{"formula": "cadmium lead nitride CdPbN2", "sg": "I-42d, no. 122", "xc": "r2SCAN", "min. optical phonon freq. at Γ (imag. as negative) [cm^-1]": 85.17}
{"formula": "B19 NbPt", "case": "-1.6% strain applied along the [001] axis", "xc": "HSE06", "DOS within ~0.2 eV of E_F [states/eV per atom]": 0.600, "avg. Fermi velocity v_F [10⁵ m/s]": 5.115, "energy relative to the unstrained structure [meV/atom]": 4.472, "axial stress under uniaxial loading (tensile positive) [GPa]": -5.847}
{"formula": "intermetallic PdPt5Ag2", "sg": "Immm, no. 71", "case": "+1.6% strain applied along the [001] axis", "xc": "r2SCAN", "a-axis length [Å]": 5.504, "lattice parameter b [Å]": 5.519, "unit-cell edge length c [Å]": 8.242, "ρ_calc [g/cc]": 17.21, "average distance from each atom to its closest neighbor [Å]": 2.752, "minimum first-shell distance around Ag [Å]": 2.752}
{"formula": "intermetallic Sc2HfAg", "sg": "P4/mmm, no. 123", "xc": "r2SCAN", "remark": "without LO-TO splitting", "ω_max(Γ) [cm^-1]": 186}
{"formula": "cesium indium molybdenum oxide CsInMo2O8", "sg": "P-3m1, no. 164", "case": "cell parameters taken from RbInMo2O8", "xc": "DD-RSH-CAM", "computed lowest direct band-gap energy E_dir [eV]": 8.308}
{"formula": "calcium platinum tungsten oxide CaPtWO6", "sg": "P312, no. 149", "case": "cell parameters taken from SrPtWO6", "xc": "PBEsol", "remark": "without LO-TO splitting", "ω_max(Γ) [cm^-1]": 721}
{"formula": "ordered Mg0.2Cd0.6Hg0.2Se", "sg": "R3m, no. 160", "xc": "PET-OMat-S+D3(BJ) (machine-learned potential)", "remark": "without LO-TO splitting", "ω_max(Γ) [cm^-1]": 298}
{"formula": "strontium hafnium selenide SrHfSe3", "sg": "P-1, no. 2", "xc": "PBEsol", "remark": "doubtful: differences from other cells or methods may come from unequal k-meshes, smearings or other settings", "min. optical phonon freq. at Γ (imag. as negative) [cm^-1]": -41.63}